Simulation summary

DFT-r2SCAN gives a neutral F vacancy in Rb2OsF6 in Fm-3m (36-atom cell, from the pure elements) (remark: doubtful: the cells may differ in a second way, such as a distortion that only some of them made, so their differences needn't come from the stated change) a defect formation enthalpy ΔH<sub>f</sub> of 4.2 eV.
PET-MAD-S 1.6+D3(BJ) (machine-learned potential) gives a neutral Ga-on-Sb antisite defect in InGaPSb in I2<sub>1</sub>2<sub>1</sub>2<sub>1</sub> (32-atom cell, from the pure elements) a defect formation enthalpy ΔH<sub>f</sub> of 1.3 eV.
PET-OMAD-S (machine-learned potential) gives a neutral Mg-on-Al antisite defect in Mg<sub>3</sub>Ag<sub>4</sub>Al in R-3m (32-atom cell, from the pure elements) a defect formation enthalpy ΔH<sub>f</sub> of -0.2 eV.
DFT (LDA) gives a neutral In vacancy in In4AsSb3 in I-42m (32-atom cell, from the pure elements) (remark: doubtful: it includes the strain energy of another functional's geometry) a defect formation enthalpy ΔH<sub>f</sub> of 2.7 eV.